Calculated properties

1. Y3Sc3RuBi2 [P31m], lead at the bismuth position (PbBi), 1 in every 6 substituted: DFT-HSE06 energy of substitution 0.48 eV
2. SrHOCl [P6_3mc], tellurium at the chlorine position (TeCl), 1 in every 8 substituted: SevenNet-0+D3(BJ) (machine-learned potential) energy of substitution 3.47 eV
3. BaFe2B2O7 [R32], S substituting for O (2-fold site), 1 in 28: mBEEF (remark: not the ground state; doubtful: it includes the strain energy of another functional's geometry) energy of substitution 2.23 eV
4. tialite (aluminum titanate), iridium at the aluminum position (IrAl), 1 in every 12 substituted: DFT-PBEsol energy of substitution 7.41 eV
5. VAu3 [Pmmn], tungsten at the vanadium position (W_V), 1 in every 8 substituted: TM (remark: doubtful: it includes the strain energy of another functional's geometry) energy of substitution 1.78 eV
6. montroydite (HgO) [Pnma], Mn substituting for Hg, 1 in 16: rVV10 energy of substitution -2.19 eV
7. potassium orthostannate [P-1], calcium at the potassium position (CaK) (site 4 of 4), 1 in every 16 substituted: MACE-MPA-0 (machine-learned potential) energy of substitution -2.11 eV
8. Y8Ge5Te [I-4], nickel at the germanium position (NiGe) (site 1 of 2), 1 in every 10 substituted: SevenNet-l3i5 (machine-learned potential) energy of substitution 1.72 eV
9. A15 Nb3Au, iridium at the niobium position (IrNb), 1 in every 24 substituted: DFT-PBEsol energy of substitution -0.54 eV
10. MnIr2Co [P4/mmm], chromium at the manganese position (CrMn), 1 in every 8 substituted: DFT-r2SCAN (remark: doubtful: the cells may be in different spin or electronic states, so their differences needn't come from the stated change) energy of substitution 0.69 eV
11. Ti2C [I41/amd], Zn substituting for Ti, 1 in 16: DFT-PBEsol energy of substitution 2.47 eV
12. La2CuSbS5 [Ima2], phosphorus at the antimony position (PSb), 1 in every 4 substituted: PET-OMat-S+D3(BJ) (machine-learned potential) energy of substitution 0.43 eV
13. calcium orthostannate [Pbam], boron at the tin position (BSn), 1 in every 4 substituted: DFT (LDA) (remark: doubtful: it includes the strain energy of another functional's geometry) energy of substitution 1.39 eV
14. iridium [I4/mmm], substitutional niobium dopant (NbIr), 1 in every 36 substituted: DFT-r2SCAN energy of substitution -2.21 eV
15. Zr6Bi2As [P31m], hafnium at the zirconium position (HfZr) (11-fold site), 1 in every 18 substituted: TM (remark: doubtful: it includes the strain energy of another functional's geometry) energy of substitution 0.46 eV
16. Sn2STe [Pmc2_1], selenium at the tellurium position (SeTe), 1 in every 8 substituted: DFT-r2SCAN energy of substitution -0.46 eV
17. TaW2SnS8, chlorine at the sulfur position (ClS) (next to 3 W) in a sheet, 1 in every 32 substituted: DFT-r2SCAN energy of substitution 0.17 eV
18. Fe3Al [Fm-3m], Nb substituting for Fe (next to 4 Al and 4 Fe), 1 in 24: DFT-HSE06 (remark: doubtful: it includes the strain energy of another functional's geometry) energy of substitution 0.02 eV
19. InGa7P8 [Amm2], arsenic at the phosphorus position (AsP) (site 3 of 4), 1 in every 16 substituted: DFT (LDA) (remark: doubtful: it includes the strain energy of another functional's geometry) energy of substitution 0.21 eV
20. AgCuPS4 [I-4], arsenic at the phosphorus position (AsP), 1 in every 5 substituted: DFT-r2SCAN energy of substitution 1.07 eV
21. α-cristobalite-type beryllium fluoride, chlorine at the fluorine position (ClF), 1 in every 16 substituted: SevenNet-0 (machine-learned potential) energy of substitution 2.69 eV
22. osmium disilicide [Cmce], manganese at the osmium position (MnOs) (site 2 of 2), 1 in every 8 substituted: DFT-r2SCAN energy of substitution 0.86 eV
23. CaCu2O3 [Pmmn], niobium at the calcium position (NbCa), 1 in every 8 substituted: DFT-r2SCAN (remark: doubtful: two programs disagree under PBEsol) energy of substitution -0.08 eV
24. LaAuZn2In [I-4m2], Pb substituting for In, 1 in 5: r2SCAN+rVV10+SOC (remark: doubtful: it includes the strain energy of another functional's geometry) energy of substitution 0.30 eV